We ran CCSD(T)//ωB97X-D3(BJ) on the homogeneous gas reaction in which TaCl₅ and GeH₄ swap ligands to yield TaHCl₄ and GeH₃Cl (remark: not checked against measurements) and found that its reaction enthalpy at 298 K is 57.1 kJ/mol.
When an O atom (bonded to 1 In and 2 Ga; 3.55 Å from the defect) at interstitial H (charge +1; as a hydroxyl; nearest metals Ga at 2.4 Å, Ga at 2.5 Å, Ga at 3.2 Å, Ga at 3.2 Å and In at 3.5 Å) in amorphous In-Ga-Zn oxide (In:Ga:Zn = 2:3:1) is calculated with r2SCAN (remark: not checked against measurements; a learned potential made the glass; includes a lasting rearrangement of the glass; without the cell's charged background, about 0.2 eV higher per unit of positive charge; with the core hole its sign may differ), the initial-state O 1s binding-energy shift (relative to its element's mean in the defect-free film) is 0.46 eV and the initial-state O 1s binding-energy shift (relative to the same atom without the defect) is 0.12 eV.
We ran harmonic transition-state theory on RPBE//rev-vdW-DF2 on CH₃I* → CH₃* + I* on the Si/Ti-terminated C54-TiSi₂(131) surface (lattice parameters a < b < c) and found that its log10 of the forward rate constant in s⁻¹ (200 °C) is 6.0, its log10 of the forward rate constant in s⁻¹ (300 °C) is 7.0, its log10 of the forward rate constant in s⁻¹ (400 °C) is 7.8, its log10 of the backward rate constant in s⁻¹ (300 °C, per site at unit coverages) is -4.3 and its log10 of the reaction probability per collision from the gas (300 °C) is -4.6.
We ran RPBE//rev-vdW-DF2 on the reaction RhCl3* → RhCl2* + Cl* on Rh(111) precovered with 9.9 CO per nm² (1.01 nm² cell) (remark: the top lies below the separated reactants or products) and found that its energy of the transition state relative to the gas-phase reactant is 1.32 eV.
We ran HSE06-D3(BJ)//r2SCAN+rVV10 on the etch step Br2(g) → Br (on a further Ge) + Br (on a further Ge), with the surface's Ge-Ge and Ge-Ge parted, and Ge-F formed, and Ge-F parted (the first reaction of Br2 near the Ge-Ge back bond of (*Ge)GeF3; once the site has reacted with 2 F2) on Ge(111) with one F on each top Ge atom (surface area of 1.25 nm² per cell) (remark: r2SCAN+rVV10 missed its lab check on barriers; an adsorbed atom starts beneath the surface; another bond may react more easily) and found that its activation barrier (from the adsorbed state) is 1.29 eV, its transition-state energy (relative to the separated reactants) is 1.01 eV, its reverse barrier is 1.36 eV and its overall barrier (largest rise from any state to a later one) is 1.29 eV.
When a substitutional Br impurity at the Te site (BrTe) in zinc-blende CdTe (at the chemical-potential limit giving the lowest formation energy, Δμ(Br) = -1.57 eV, Δμ(Te) = -1.03 eV (elemental references)) is calculated with r2SCAN+rVV10 with HSE06 band edges + a hydrogenic model with r2SCAN's band mass (remark: not checked against measurements), the formation energy with Fermi level at valence band top (charge 0) is 1.00 eV.
When the reaction Ni(dmap)* → Ni* + dmap* on Ni/Si-terminated NiSi(111) precovered with 10.4 O per nm² (1.16 nm² cell, dmap: 1-dimethylamino-2-propoxide) is calculated with rev-vdW-DF2 (remark: this method missed its lab check on clean surfaces' barriers; the surface itself rearranges; the layer rearranges into a lower form than its reference; an adsorbed atom has sunk below the surface; the layer has a lower arrangement that the search missed; the search may have missed a lower arrangement of the layer; may include a further rebuilding of the surface; only an estimate, as no saddle converged), the reverse activation barrier from the separately adsorbed products is 1.38 eV.
When a Cl atom (bonded to Mo) of intact adsorbed MoOCl4 on bare TiN(100) surface (adsorbed at an areal density of 0.86/nm²) is calculated with RPBE ΔSCF on r2SCAN+rVV10 geometries (remark: its lab check passed, but had no case like this; partly dissociated, with a bond stretched by over 18%; may be in another magnetic state; a charge-transfer final state, so the main line may lie higher), the core-level Cl 2p3/2 binding energy (from the Fermi level, calibrated to one measured line) is 197.25 eV.
We ran rev-vdW-DF2 on CHCHC* → CHC* + CH* on the Si-terminated HfSi(210) surface (b < c < a) and found that its C-C distance in the transition state (breaking bond) is 2.09 Å, its magnitude of the transition state's imaginary frequency (rigid slab) is 318 cm-1, its net Bader charge on the adsorbate in the transition state is -2.39 e and its zero-point correction to the forward barrier is -0.11 eV.
When a Cd–Mn defect pair (CdGa–MnGa) in wurtzite GaN (P6₃mc) (most favourable atomic arrangement for each defect charge) is calculated with HSE06 (remark: not checked against measurements), the change in formation energy at a hydrostatic volume change of -1.5% (charge 0) is 140 meV, the change in formation energy at a hydrostatic volume change of +1.5% (charge 0) is -138 meV, the change in formation energy at -2% biaxial strain in the (001) plane (charge 0) is 345 meV, the change in formation energy at +2% biaxial strain in the (001) plane (charge 0) is -376 meV, the change in formation energy at -1% strain under uniaxial stress along [100] in the most favourable orientation (charge 0) is 29 meV and the change in formation energy at +1% strain under uniaxial stress along [100] in the most favourable orientation (charge 0) is -101 meV.
When Ir on Ba's site in tetragonal BaTiO3 (P4mm) is calculated with r2SCAN with HSE06 band edges (remark: the perfect host is probably unstable at 0 K; a further charge may be stable), the highest stable charge is 5 e and the lowest stable charge is -1 e.
When Sr/Zr co-substituted wurtzite AlN with cation-site fractions of 4.17% Sr and 4.17% Zr (zero stress, single Al₄₄Sr₂Zr₂N₄₈ SQS, homogeneous polarization switching via the nonpolar h-BN-like phase) is calculated with HSE06 on r2SCAN+rVV10 geometries (remark: not checked against measurements), the switching barrier is 234.8 meV per formula unit.